Calculated properties

Calculations on a surface W atom (bonded to 10 W, and to O of the adsorbate; 0.1 Å above the adsorbate-free surface's top heavy atom; one of 2 alike) beside reacted Si(OEt)4 (split into C6H15O3Si (on W) and C2H5O (on W)) on clean W(110) surface (coverage 0.88 per nm²) with r²SCAN ΔSCF on r²SCAN+rVV10 geometries (remark: its lab check passed, but had no case like this; other products may be lower) yield a binding energy of the W 4f7/2 photoemission line (zero at the Fermi level, calibrated using one measured line) of 31.33 eV, a ΔBE(W 4f7/2) vs. the substrate peak of -0.06 eV, an initial-state contribution to the W 4f7/2 core-level shift relative to the substrate peak of 0.12 eV and a final-state contribution to the W 4f7/2 core-level shift relative to the substrate peak of -0.18 eV.